Task: estimate the r2SCAN result for cubic Rb3Mn4F12 (space group Im-3m).
Answer: mean combined spin moment of each Mn atom and the polarization it induces 4.74 μB

Q: What does r²SCAN+U give for triclinic CaSc2MoO6 (space group P1)?
A: The mean combined spin moment of each Mo atom and the polarization it induces is 2 μB.

Q: What does r²SCAN+rVV10 give for hexagonal CsGdS2 (space group P63/mmc)?
A: The mean combined spin moment of each Gd atom and the polarization it induces is 7 μB.

Q: What does r2SCAN give for monoclinic Na4AgTeO6 (space group C2/c)?
A: The mean combined spin moment of each Ag atom and the polarization it induces is 1 μB.

Task: estimate the r²SCAN+rVV10 result for monoclinic C6H14Cl2MnN2O4 (space group P21).
Answer: mean combined spin moment of each Mn atom and the polarization it induces 5 μB

Task: estimate the r²SCAN+rVV10 result for monoclinic FrVP2S7 (space group C2).
Answer: mean combined spin moment of each V atom and the polarization it induces 2 μB

Task: estimate the r²SCAN+U result for monoclinic Er2CuB4O10 (space group P21/c).
Answer: mean combined spin moment of each Cu atom and the polarization it induces 1 μB

Task: estimate the r2SCAN result for trigonal Cs3LiHg2F9 (space group P-3m1).
Answer: mean combined spin moment of each Hg atom and the polarization it induces 0.33 μB